First-principles data

crystal; space group; system; functional; remark; result
K7Ba8InNb8S32; P1; -; HSEsol; -; computed electronic band gap 2.9 eV
Ti2Co3Si; P63/mmc, #194; -; r2SCAN meta-GGA; -; mean atomic volume 12 Å^3/atom
InGaAl4Te6; Cm, #8; -; HSE06+D3; -; net magnetic moment μ 0.0 μB per atom
GaNb3O6; P63/mcm; (0001) surface; r2SCAN meta-GGA; on (0001), next to Ga; dissociative chemisorption energy of H2 with fragments on neighbouring sites at the r²SCAN level 0.08 eV